According to RPBE at r2SCAN's lattice, the beryllium–vacancy complex (Be_Al–Vac_As) in B3 AlAs (charge -1, Cs symmetry, local vibrational mode: the 2nd highest of 3) has a harmonic vibrational frequency (64-site supercell, single k-point) of 556 cm⁻¹.
At the rev-vdW-DF2 level, the reaction AlH3(N(CH3)3)* → AlH2(N(CH3)3)* + H* on Ru(0001) precovered with 9.8 O per nm² (1.02 nm² cell) (remark: this method missed its lab check on clean surfaces' barriers; the layer rearranges into a higher form than its reference, and a lower one may exist) shows a transition-state destabilisation relative to the clean surface, both energies referenced to the gas (positive = less stable) of 1.00 eV.
According to r²SCAN, hydrogen interstitial near the heterointerface of an amorphous HfO2 film on amorphous SiO2 (z = 4.0 Å into a-HfO2 (z = 0 at interface 1), nearest bonded atoms 1 O at q = +2 and 3 Hf at q = -1, ε_F = ε_VBM of a-HfO2, μ set by molecular H2) (remark: one site in one model; not converged with the cell's size; not checked against measurements) has a formation energy of the defect with charge q = +2 of -1.80 eV.
At the r2SCAN on HSE06 geometries level, Mg on Si's site next to P on Si's site in β-Si3N4 [P63/m] (charge +1, spin 1, about C1 symmetry, nucleus: Si with 4 N at 1.72 to 1.74 Å, 1.74 Å from the atom with the most spin) (remark: the isotropic part lacks core polarization) shows a ²⁹Si Fermi contact term of 14.8 MHz and a silicon-29 dipolar hyperfine coupling constant (A∥ − A_iso)/2 of -0.15 MHz.
At the ωB97M-V/SMD//B3LYP-D4 level, the aqueous cleavage of the Ti-O bond of Ti(OSiH3)2(OH)-OSiH3 (a cluster model of a silicate of Ti) by H2O2 (keeping its O-O bond) (3 further explicit waters, etchant at 1 mol/L, a path on which the metal first binds the new group) (remark: this method missed its lab check; includes the metal's uptake of water; the metal may hold too few waters; forms with a further bridge, which can be much lower, were left out) shows a third-intermediate free energy relative to infinitely separated reactants (non-water ligand added to the metal, bond still intact, T = 25 °C) of 13.6 kJ mol⁻¹, a G(INT4) − G(separated reactants), bond intact, new non-aqua group on the metal, 25 °C of 4.1 kJ mol⁻¹, a Gibbs energy of the fifth intermediate relative to the separated reactants (with the bond whole and a new group other than water on the metal, 25 °C) of -0.5 kJ/mol, a free-energy difference at 25 °C (fifth transition state, with Ti–O cleavage, minus separated reactants) of 10.6 kJ mol⁻¹ and a G(product complex) − G(separated reactants) at 25 °C of 4.1 kJ mol⁻¹.
At the r2SCAN+rVV10 level, one S atom on free-standing graphene with a single C vacancy whose 3 rim atoms are replaced by N (at the transition state for passing through) (remark: bonds of the sheet break open) shows an absolute height relative to the sheet midplane of 0.72 Å, a Bader effective charge of S of 1.17 e, a magnetic moment of S inside the projector-augmented-wave sphere of 0.02 μ_B, a smallest separation between the guest sulfur and any nitrogen atom of the host sheet of 1.68 Å, a smallest separation between the guest sulfur and any carbon atom of the host sheet of 1.87 Å and a maximum displacement of the membrane atoms of 0.69 Å.
According to DD-PBE0 on r2SCAN geometries, an extra Ir atom in amorphous Sc2O3 (charge +3, Fermi level at mid-gap, mean over cells' lowest sites) (remark: not checked against measurements; a learned potential made the glass) has a solution energy relative to a free iridium atom of -3.37 eV.
At the r²SCAN level, nitrogen vacancy near the Al2O3/GaN(0001) interface (Al2O3/GaN interface 2, nitrogen-polar (000-1) orientation of the GaN, 0.9 Å into the GaN) (remark: one site in one model; includes a wider rearrangement of the stack; a lower state of another sort isn't counted; the same calculation in HSE06 missed its lab check) shows a (+3/+1) charge transition level above the VBM of GaN of 0.02 eV.
At the r2SCAN with semicore states level, a Ga atom (bonded to 4 O at 1.82 to 1.88 Å) (the higher in coupling of 2 such) in amorphous Ga-Zn-O with Ga:Zn = 5:1 (melt-quench model no. 5, without defects) (remark: such values missed their lab check; a learned potential made the glass) shows a ⁷¹Ga quadrupolar coupling constant C_Q of 11.3 MHz.
At the r²SCAN level, the metal atom (of those within 4 Å) whose 1s level changes most at an O vacancy (charge +2) in amorphous Ga2O3 (remark: such values missed their lab check; a learned potential made the glass; some sites aren't minima in HSE06; some sites include a lasting rearrangement of the glass) shows a ⁷¹Ga nuclear quadrupole coupling constant C_Q (mean absolute value, 39 sites with Ga in that position) of 24.0 MHz, a min abs(C_Q) of ⁷¹Ga for 39 sites with Ga as that atom of 9.5 MHz, a greatest absolute value of e²qQ/h (C_Q) for ⁷¹Ga among 39 such sites occupied by gallium of 53.5 MHz, a standard deviation (1σ) of the magnitude of the ⁷¹Ga quadrupolar coupling constant C_Q over 39 sites where that atom is Ga of 10.5 MHz, a mean ⁷¹Ga quadrupolar coupling strength C_Q (magnitude) over 24 sites bonded to 4 O of 26.5 MHz and a mean ⁷¹Ga quadrupolar coupling strength C_Q (magnitude) over 14 sites bonded to 5 O of 19.5 MHz.
According to HSE06+rVV10 on r2SCAN+rVV10 geometries, one In adatom on freestanding perfect 1H-WSe2 monolayer with the in-plane lattice expanded by 6% biaxially (remark: not checked against measurements) has a through-sheet diffusion barrier from where the atom lands of 2.38 eV.
At the DD-PBE0 level, hydrogen interstitial (H_i) in a-In-W-Zn-O with In:W:Zn = 3:1:2 (155-atom model no. 3, E_F = E_CBM, chemical potential from ½H2) (remark: a learned potential made the glass; not checked against measurements) shows a formation energy of the most favorable site in the +1 charge state of -0.47 eV and an energy of formation at the most favourable site (charge -1, only the hydride included at -1) of -0.14 eV.
According to optB88-vdW//rev-vdW-DF2, the reaction Al(N(CH3)2)(dmap)* → Al(N(CH3)2)* + dmap* on Al-terminated Ni2Al3(10-11) (dmap: 1-dimethylamino-2-propoxide) (remark: this method puts whole depositions too far uphill) has a reaction energy with each species adsorbed separately of 0.23 eV.
According to HSE, Be on Al's site next to Zn on Al's site in wurtzite AlN [P63mc] (charge +1, spin 3/2, about Cs symmetry, nucleus: Al with 4 N at 1.87 to 1.92 Å, 3.79 Å from the atom with the most spin, mean of 2 alike) (remark: a lower, rearranged state exists; a state with opposed spins is lower; the ground state is unsure; the isotropic part lacks core polarization) has a ²⁷Al Fermi contact coupling A_iso of -8.47 MHz and a ²⁷Al anisotropic hyperfine constant b (A∥ = a + 2b) of 0.35 MHz.
According to r2SCAN+rVV10, the reaction Si-OH + HBr → Si-Br + H2O of one molecule with one Si-OH bond in OH-containing amorphous SiO2 (OH/Si molar ratio 1/6, cell composition Si36O75H6) (r(Si–O) = 1.62 Å, θ(Si–O–H) = 124°, one bond selected for low E_TS, attacked Si CN = 4 (O), leaving O CN = 1 (H) + 1 (Si)) (remark: the glass is a bond-switching model) has a zero-point shift in the energy of the molecular precursor state at the bond (free gas and empty glass as reference) of 0.05 eV, a zero-point correction to E_TS, with the free gas and the empty glass as reference of 0.14 eV and a ΔZPE of reaction (free gas + empty glass → reacted glass + gas-phase by-product) of 0.05 eV.
At the HSE level, V_As near the In0.5Ga0.5As/InP(001) interface, with the In0.5Ga0.5As pseudomorphic (0.8 Å into the In0.5Ga0.5As from interface 1, at a site bonded to 1 Ga + 3 In, Fermi level at the VBM of In0.5Ga0.5As, against grey As) (remark: one site in one model; not checked against measurements) shows a formation energy of the defect with charge q = +3 of 2.74 eV, a formation energy of the defect with charge q = +2 of 2.70 eV, a formation energy of the defect with charge q = +1 of 2.20 eV, a formation energy of the defect with charge q = 0 of 2.89 eV and a formation energy of the defect with charge q = -1 of 3.45 eV.